Calculated properties

Ba2YZrO6 (space group C2/m) (+2.4% biaxial strain in (001), no Poisson relaxation) was studied in optB86b-vdW, where its electronic density of states near the Fermi level (within about 0.2 eV) equals 0.993 states/eV per atom.
LaMgPd2Zn (space group I-4m2) (on the lattice of SrMgPd2Zn) was studied in r2SCAN meta-GGA, where its electronic density of states near the Fermi level (within about 0.2 eV) equals 0.503 states/eV per atom, its intraband plasma frequency ωp (isotropic average) equals 4.924 eV, its bare in-plane plasma frequency ωp,ab equals 5.145 eV, its ħω_p,c equals 4.451 eV, its product of resistivity and electron mean free path, averaged over directions equals 13.62 10⁻¹⁶ Ω m² and its basal-plane ρλ equals 12.50 10⁻¹⁶ Ω m².